(101)-oriented alpha-cristobalite SiO$_2$ with 4.9 Q3 Si-OH surface sites per nm², band of the umbrella of CH3 bonded to Mo (one mode per cell) at the reacting site after the step O-MoCl4* + AlMe3 → O-MoMeCl3* + AlMe2Cl (earlier: MoCl5 binds at O-H and loses Cl as HCl), computational cell 1.6 nm² in area by rev-vdW-DF2 (remark: such values missed their lab check in r2SCAN+rVV10; the product may have lower forms) => harmonic vibrational wavenumber ν̃ 1152 1/cm